Simulation summary

When F2 H4 K3 Sc1 [No. 2] is calculated with r2SCAN+rVV10, the average volume per atom is 17.5 Å3/atom.
When As4 In5 P1 [No. 139] is calculated with MACE-MPA-0 (machine-learned potential), the average volume per atom is 22.9 Å3/atom.
When FePt3Ga intermetallic [No. 15] is calculated with PET-OMat-S (machine-learned potential), the average volume per atom is 14.8 Å3/atom.
When Bi1 Sb2 Sc1 Se3 Te3 [No. 6] is calculated with PET-OMAD-S+D3(BJ) (machine-learned potential), the average volume per atom is 27.0 Å3/atom.
We ran SevenNet-l3i5 (machine-learned potential) on BaCrS3 (barium chromium sulfide) [No. 194] and found that its average volume per atom is 22.2 Å3/atom.
We ran PBEsol on MnCo4Pd intermetallic [No. 10] and found that its average volume per atom is 11.6 Å3/atom.
We ran PET-OMat-S (machine-learned potential) on Cr2Fe5 intermetallic [No. 139] and found that its average volume per atom is 11.4 Å3/atom.
When As2 Sb2 Se1 Te2 [No. 11] is calculated with r2SCAN+rVV10, the average volume per atom is 27.8 Å3/atom.
When Ag1 Cr1 Cs2 Cu1 Te4 [No. 8] is calculated with PBEsol, the average volume per atom is 29.8 Å3/atom.
When LaY3LuP5 (lanthanum yttrium lutetium phosphide) [No. 8] is calculated with MACE-MPA-0 (machine-learned potential), the average volume per atom is 23.4 Å3/atom.
When Cu2 Mn1 S4 Si1 [No. 121] is calculated with SevenNet-0 (machine-learned potential), the average volume per atom is 18.5 Å3/atom.
When Zr5Pt3 [P-4m2] is calculated with PBEsol, the average volume per atom is 18.6 Å3/atom.
When antimony selenobromide [No. 156] is calculated with rVV10, the average volume per atom is 30.5 Å3/atom.
We ran HSE06 on As1 Ba2 P1 Ru2 [No. 74] and found that its average volume per atom is 28.0 Å3/atom.
When S3 Se3 Sn2 Ta1 [No. 8] is calculated with r2SCAN+D3(BJ), the average volume per atom is 24.0 Å3/atom.
We ran r²SCAN on CoCu4NiAl6 intermetallic [No. 10] and found that its average volume per atom is 12.4 Å3/atom.
We ran MACE-MPA-0 (machine-learned potential) on Cd3 Se2 Te3 Zn2 [No. 160] and found that its average volume per atom is 31.3 Å3/atom.
We ran SevenNet-l3i5 (machine-learned potential) on Ga2 O7 Si2 [No. 12] and found that its average volume per atom is 10.7 Å3/atom.
When K2LiAgSe2 [P-4m2] is calculated with vdW-DF2, the average volume per atom is 27.6 Å3/atom.
We ran optPBE-vdW on Hf3TiCr2Ir2 intermetallic [No. 107] and found that its average volume per atom is 16.5 Å3/atom.
We ran PET-OMat-S (machine-learned potential) on LaCoNiGa5 [Imm2] and found that its average volume per atom is 17.3 Å3/atom.
When Br6 Cs1 Li1 Te1 [No. 149] is calculated with r2SCAN-L, the average volume per atom is 38.6 Å3/atom.
When Pd4Ag intermetallic [No. 71] is calculated with EAM (force field), the average volume per atom is 15.1 Å3/atom.
We ran PBEsol on Eu1 K1 Na1 Nb1 O5 [No. 129] and found that its average volume per atom is 14.6 Å3/atom.
We ran PBEsol on CaNbSn intermetallic [No. 139] and found that its average volume per atom is 24.0 Å3/atom.
When Ti3Ni2Si4 (titanium nickel silicide) [No. 12] is calculated with MACE-MPA-0 (machine-learned potential), the average volume per atom is 13.6 Å3/atom.
When Cd3 S2 Se1 Sn1 Te1 [No. 25] is calculated with PET-OMat-S (machine-learned potential), the average volume per atom is 24.5 Å3/atom.
When MgRhIn2 [Cmcm] is calculated with r²SCAN, the average volume per atom is 20.0 Å3/atom.
We ran r2SCAN+rVV10 on MgSnO2 (magnesium tin oxide) [No. 25] and found that its average volume per atom is 16.7 Å3/atom.
When Hg2MgZnSe4 (mercury magnesium zinc selenide) [No. 82] is calculated with HSE06, the average volume per atom is 27.0 Å3/atom.
When Zr3Pd2Pt2As4 [Fmm2] is calculated with PET-MAD-S 1.6 (machine-learned potential), the average volume per atom is 20.1 Å3/atom.
We ran MACE-MPA-0 (machine-learned potential) on Co4PdAl5 [P4/mmm] and found that its average volume per atom is 12.1 Å3/atom.